Calculated properties

PBEsol run on FeCo2Ni (I-4m2, No. 119) finished: density of states within about 0.2 eV of the Fermi level = 0.841 states/eV per atom, mean Fermi velocity = 3.225 10⁵ m/s, spin polarisation near the Fermi level = -55.93 %, largest spin moment on one atom = 2.552 μB, magnetocrystalline anisotropy (positive for an easy axis) = 0.035 meV/atom, magnetocrystalline anisotropy per volume (positive for an easy axis) = 0.531 MJ/m³
PBEsol run on BaSrMgGa2Sb4 (Cm, No. 8) (remark: doubtful) finished: density of states within about 0.2 eV of the Fermi level = 0.197 states/eV per atom
HSE06 run on La3Mg4Lu (P4/mmm) finished: density of states within about 0.2 eV of the Fermi level = 0.924 states/eV per atom
WC run on NbW2B6 (R-3m) finished: density of states within about 0.2 eV of the Fermi level = 0.325 states/eV per atom
PBEsol run on Lu2ScO2 (I4/mmm, No. 139) finished: density of states within about 0.2 eV of the Fermi level = 0.896 states/eV per atom, shear modulus (Hill average) = 30.56 GPa, Young's modulus (Hill average) = 77.82 GPa, elastic constant C11 = 118.7 GPa, elastic constant C12 = 51.62 GPa, elastic constant C13 = 27.02 GPa
SOGGA run on Hf3Ir (Pm-3n, No. 223) finished: density of states within about 0.2 eV of the Fermi level = 1.138 states/eV per atom
WC run on L12 Fe3Ga (Pm-3m), +0.75% uniaxial strain along [111] finished: density of states within about 0.2 eV of the Fermi level = 0.485 states/eV per atom, mean Fermi velocity = 2.785 10⁵ m/s, spin polarisation near the Fermi level = -26.25 %, largest spin moment on one atom = 2.344 μB; vs measured: unstrained Fe3Ga (Fm-3m): ordered moment = 1.5 μB (for Fe, 298 K, site A)
PBEsol run on FeTe (P6_3/mmc, No. 194) finished: density of states within about 0.2 eV of the Fermi level = 0.847 states/eV per atom, mean Fermi velocity = 3.476 10⁵ m/s, spin polarisation near the Fermi level = -5.77 %, largest spin moment on one atom = 1.455 μB; vs measured: FeTe (P4/nmm): ordered moment = 2.3 μB (for Fe, approximate)
HSE06 run on MgSc2Rh (P4/mmm, No. 123) (remark: doubtful) finished: density of states within about 0.2 eV of the Fermi level = 0.525 states/eV per atom, mean Fermi velocity = 3.822 10⁵ m/s
r2SCAN run on WFe6Ir (P4/mmm, No. 123) finished: density of states within about 0.2 eV of the Fermi level = 0.479 states/eV per atom, spin polarisation near the Fermi level = -4.04 %, largest spin moment on one atom = 2.876 μB
PBEsol run on Pb2Sn2MgS5 (R3m), at 6 GPa finished: density of states within about 0.2 eV of the Fermi level = 0.054 states/eV per atom
r2SCAN+D3(BJ) run on XeF2 (Fm-3m) (remark: doubtful: a missing or small moment may come from starting with too little spin, or none) finished: density of states within about 0.2 eV of the Fermi level = 2.127 states/eV per atom, mean Fermi velocity = 1.654 10⁵ m/s, energy relative to the I4/mmm structure = 891.3 meV/atom
LDA run on Zr4SiN5 (R-3m, No. 166), at 4 GPa finished: density of states within about 0.2 eV of the Fermi level = 0.341 states/eV per atom
r2SCAN run on TiZnBi (I4/mmm, No. 139) finished: density of states within about 0.2 eV of the Fermi level = 0.569 states/eV per atom
r2SCAN run on V8Ta (I4/mmm, No. 139), +1.5% biaxial strain in the (001) plane finished: density of states within about 0.2 eV of the Fermi level = 1.562 states/eV per atom, mean in-plane stress, positive in tension = 3.962 GPa
LDA (VWN) run on SrHg5P4 (P-3m1, No. 164) finished: density of states within about 0.2 eV of the Fermi level = 0.277 states/eV per atom
rev-vdW-DF2 run on Sn3S2Te4 (P3m1, No. 156), +4.5% uniaxial strain along [11-20], other dimensions held finished: density of states within about 0.2 eV of the Fermi level = 0.371 states/eV per atom, uniaxial stress, positive in tension = 2.379 GPa
LDA run on SrCaAu2Pb2 (P-3m1, No. 164) finished: density of states within about 0.2 eV of the Fermi level = 0.316 states/eV per atom
LDA run on Ca2AgGe2 (C2/m, No. 12), on the lattice of Ca2CuGe2 finished: density of states within about 0.2 eV of the Fermi level = 0.303 states/eV per atom
r2SCAN run on Fe3Pd3Mn2 (Pmmm, No. 47), +1.6% biaxial strain in the (001) plane, other dimensions held (remark: not the ground state) finished: density of states within about 0.2 eV of the Fermi level = 0.587 states/eV per atom, spin polarisation near the Fermi level = -56.83 %, largest spin moment on one atom = 4.010 μB, energy relative to the unstrained cell = 7.223 meV/atom, mean in-plane stress, positive in tension = 4.979 GPa
PBEsol+SOC run on BaLaMn2S5 (P4/mmm, No. 123), -1.5% biaxial strain in the (001) plane finished: density of states within about 0.2 eV of the Fermi level = 0.407 states/eV per atom, largest spin moment on one atom = 3.597 μB, largest orbital moment on one atom, in size = 0.004 μB
PBEsol run on CuPTe3 (Cmc2_1, No. 36), on the lattice of CuAsTe3 finished: density of states within about 0.2 eV of the Fermi level = 0.125 states/eV per atom
HSE06 run on Zr2Au2C (R-3m, No. 166) finished: density of states within about 0.2 eV of the Fermi level = 0.361 states/eV per atom, shear modulus (Hill average) = 63.45 GPa, Young's modulus (Hill average) = 165.2 GPa, elastic constant C11 = 217.4 GPa, elastic constant C12 = 82.34 GPa, elastic constant C13 = 105.8 GPa
LDA run on Ti6Si2BC (C2/m, No. 12), +2% biaxial strain in the (001) plane finished: density of states within about 0.2 eV of the Fermi level = 0.726 states/eV per atom